[r2SCAN] Zr3TiC4 (space group R-3m), (01-18) surface: surface energy = 1.67 J/m2
[r2SCAN] BiPdS (space group P2_13), (100) surface plane: surface energy = 0.52 J/m2